DFT results

Calculations on C interstitial near the interface of SiO2 on the (0001) and (000-1) faces of 4H-SiC, model 3 (5.0 Å into the amorphous SiO2 from interface 2, the C face, (000-1), of 4H-SiC against SiO2, bonded to 1 O + 1 Si at charge +2, bonded to 1 O + 2 Si at charge -2) with HISS (remark: one site in one model; includes a wider rearrangement of the stack; not converged with the cell's size; the same calculation in HSE06 missed its lab check) yield an effective correlation energy U (charge +1) of -0.33 eV.